| Formula | Symmetry | Case | Theory | Remark | Result |
|---|---|---|---|---|---|
| Ru(acac)2(CO)2 adsorbed on Ru(10-15) precovered with 1.2 acac per nm² | - | 1.69 nm² cell, acac: acetylacetonate | rev-vdW-DF2 | - | shortest adsorbate-surface Ru-Ru bond length 3.10 angstrom; shortest adsorbate-to-substrate C–Ru bond distance 2.02 angstrom; shortest adsorbate-to-substrate O–Ru bond distance 2.09 angstrom; d<sub>max</sub>(C-C) within the adsorbate 1.52 angstrom; longest Ru-O bond length in the adsorbate 2.36 angstrom; longest C-O bond length in the adsorbate 1.37 angstrom |
| CO adsorbed on Co/Si-terminated CoSi(100) precovered with 3.4 CO per nm² | - | A = 1.17 nm² | optB88-vdW//rev-vdW-DF2 | the same calculation in rev-vdW-DF2 missed its lab check on clean surfaces | E<sub>ads</sub> (negative if bound) -2.07 eV; ΔΔE_ads vs. clean surface (positive = weaker binding) -0.03 eV |
| monoclinic hafnium(IV) oxide | - | complex formed by yttrium replacing hafnium and sulfur replacing oxygen, lowest-energy configuration for each charge state | hybrid DFT (HSE06) | not checked against measurements | ΔE<sub>f</sub> (q = +3, E<sub>F</sub> = E<sub>VBM</sub>) at a hydrostatic volume change ΔV/V<sub>0</sub> = -1.5% 323 meV; ΔE<sub>f</sub> (q = +3, E<sub>F</sub> = E<sub>VBM</sub>) at a hydrostatic volume change ΔV/V<sub>0</sub> = +1.5% -350 meV; change in defect formation energy at -2% biaxial strain in the (001) plane for charge state +3, with the Fermi level at the VBM 443 meV; change in defect formation energy at +2% biaxial strain in the (001) plane for charge state +3, with the Fermi level at the VBM -656 meV; strain-induced shift in formation energy for charge state q = +3 with E<sub>F</sub> at the valence band maximum, uniaxial stress along [100], ε = -1% 142 meV; strain-induced shift in formation energy for charge state q = +3 with E<sub>F</sub> at the valence band maximum, uniaxial stress along [100], ε = +1% -151 meV |
| HfO<sub>2</sub> (polar orthorhombic, No. 29) doped with Ba and W on 6.25% and 6.25% of the cation sites respectively | - | zero pressure, single Hf<sub>28</sub>Ba<sub>2</sub>W<sub>2</sub>O<sub>64</sub> SQS realization, uniform (no nucleation or domain walls) switching via Pbcm with through-plane O displacement past the cations | r2SCAN+rVV10 | this method missed its lab check; real films switch at far lower fields | forward intrinsic coercive field (maximum-slope estimate from the switching path) 16.2 MV/cm; intrinsic E<sub>c</sub> from the steepest slope of the path (backward) 13.2 MV/cm |
| NbAl3 | I4/mmm | P trapped at a vacancy of Al, the lowest of the inequivalent Al sites, P next to 8 Al and 4 Nb | DFT (r2SCAN) | - | P Bader charge -1.62 e; V<sub>Bader</sub>(P) 21.6 Å^3 |
| copper | No. 225 | Rh_Cu-H_i pair, supercell of 108 sites, pair distance 3.18 Å, 3 shared host neighbours, H with 6 neighbouring Cu | RPBE on rescaled r2SCAN geometries | not checked against measurements | pair binding energy (positive when binding is favorable) -0.031 eV |
| hydroxylated w-ZnO(0001) with a bridging OH coverage of 5.6 nm⁻² | - | C atom (in C5H14NOSn; bonded to 3 H and C; one of 2 alike) of the adsorbed product of the step O-Sn(iPr)(NMe2)2* + H2O → O-Sn(iPr)(NMe2)(OH)* + HNMe2 (earlier: Sn(iPr)(NMe2)3 binds at O-H and loses NMe2 as HNMe2), surface coverage 0.92 nm⁻² | PBEsol ΔSCF on r2SCAN+rVV10 geometries | its lab check passed, but had no case like this; the slab has an unscreened polarization field; the slab's own field lowers the top's lines by roughly 0.2 eV against the substrate's; the product may have lower forms | binding energy E<sub>b</sub> of the carbon 1s level with respect to the vacuum level of the surface without adsorbates (calibrated to one measured line) 288.28 eV |
| hydroxylated (101) face of α-cristobalite SiO<sub>2</sub> with 4.9 OH nm⁻² present as single silanols | - | band of the antisymmetric C-H stretch of CH3 bonded to O (6 modes per cell) at the reacting site before the step O-Hf(OMe)3* + H2S → O-Hf(OMe)2(SH)* + MeOH (earlier: Hf(OMe)4 monomer binds at O-H and loses OMe as MeOH), simulation cell of 1.6 nm² | r2SCAN+rVV10 | - | average interatomic distance in the bonds that stretch 1.095 angstrom; longitudinal interatomic force constant (Cartesian IFC) of the bond 29.2 eV/Å² |
| diamond cubic Si | Fd-3m | Se on Si's site next to interstitial F, net spin 0 μB at charge +1 and 1 μB at charge 0 | hybrid DFT (HSE06) | it has rearranged away from the named sites; depends on the cell's size; from an extrapolated curve; such barriers missed their lab check, and real ones can be far lower | classical electron capture barrier at charge +1 from the configuration coordinate diagram 0.03 eV |
| third transition state in the aqueous cleavage of the Si-O bond of Si(NH2)3-OSiH3 (a cluster model of silicon oxynitride) by HF with H3PO4 | - | 3 further explicit waters, etchant at 1 mol/L, its parts already together, associative path; at this point: H transfer | B3LYP-D4/C-PCM | - | distance between the central Si and the leaving O 1.614 angstrom; imaginary-mode frequency ν<sub>i</sub> (magnitude) 427 cm⁻¹ |
| rhombohedral (R3m) InGaZnO<sub>4</sub> in which 6.25% of the Zn is replaced by Tl ([Tl] = 7.7×10²⁰ cm⁻³) | - | host crystal with unmixed Ga and Zn layers at its undoped r2SCAN lattice constants, regularly spaced neutral dopants, without spin-orbit effects | TASK on r2SCAN geometries | the same calculation in HSE06 missed its lab check; its carriers are neither clearly free nor bound | computed shift in bandgap energy from the undoped to the doped crystal (host-like band edges) -0.243 eV |
| a single Mo adatom at an A step (with a square microfacet) of Re(0001) | - | - | transition-state theory on r2SCAN+rVV10 | this method missed its lab check on barriers; the prefactor is assumed, and may be tenfold off | single-path rate of adatom descent at the step via atomic exchange at 25 °C 8.8 s⁻¹; single-path rate of adatom descent at the step via atomic exchange at 100 °C 1800 s⁻¹; single-path rate of adatom descent at the step via atomic exchange at 250 °C 820000 s⁻¹; single-path rate of adatom descent at the step via atomic exchange at 400 °C 2.4e+07 s⁻¹ |
| corundum (aluminum(III) oxide) | - | complex formed by an interstitial hydrogen atom and silicon replacing aluminum, μ<sub>tot</sub>(q = +2) = 0 μB, μ<sub>tot</sub>(q = +1) = 1 μB | HISS + one-dimensional multiphonon theory with HSE06 coupling | it has rearranged away from the named sites; one charge is never the lowest (negative U); the pair isn't bound at some charges; one vibration describes it poorly; from an extrapolated curve; other routes probably dominate; such values missed their lab check badly, and real capture can be far faster | electron capture cross section by direct multiphonon emission at 300 K for the defect in charge state +2 6.6e-16 cm² |
| P-4m2 phase of Si<sub>3</sub>Ge with manganese substituted for 2.08% of its silicon atoms (7.5×10²⁰ dopants per cm³) | - | ordered alloy, charge-neutral dopants repeated periodically, Si_2Ge_2-coordinated site, cell at the pristine-host r2SCAN lattice, site symmetry mm2 (C2v), spin-orbit omitted | LAK on r2SCAN geometries | not checked against measurements; another form is close in energy, and other methods may prefer it; its carriers are neither clearly free nor bound; the valence band edge is ill-defined | computed ⟨E<sub>IB</sub>⟩ − E<sub>V</sub> of the lowest majority-spin gap impurity band 0.17 eV; computed lower edge of the lowest majority-spin in-gap impurity band relative to the VBM 0.04 eV; computed top of the lowest majority-spin impurity band in the gap above the valence band edge 0.44 eV; lowest in-gap impurity-band filling (majority spin) 89 %; manganese share of the lowest majority-spin impurity-derived band in the band gap 24 %; fraction on the neighbours of Mn of the lowest majority-spin impurity band in the gap 26 % |
| N_O defect in a-Ga-Zn-O (Ga/Zn = 1/5) | - | O site, d(O–Zn) = 1.85, 1.94, 2.02, 2.44 Å in the pristine structure | DFT (r2SCAN) | a learned potential made the glass; not checked against measurements, and a related check on crystals missed; the RPA puts such levels lower in energy; one site in one model; includes a lasting rearrangement of the glass | (+/−) CTL below the CBM 0.59 eV |
| rupture of the Hf-O bond in Hf(OH)<sub>3</sub>-OY(OH)<sub>2</sub>(H<sub>2</sub>O), a doped or mixed HfO<sub>2</sub> cluster model, by HF (aq) | - | explicit solvation by 3 further H2O, 1 mol dm⁻³ etchant, mechanism in which the metal first coordinates the new ligand | ωB97M-V/SMD//B3LYP-D4 | this method missed its lab check; a structure keeps a stray imaginary mode; includes the metal's uptake of water; the metal may hold too few waters; forms with a further bridge, which can be much lower, were left out | Gibbs free energy change from the separated reactants to the bond-intact intermediate bearing a new non-water ligand on the metal center at 25 °C -162.1 kJ/mol |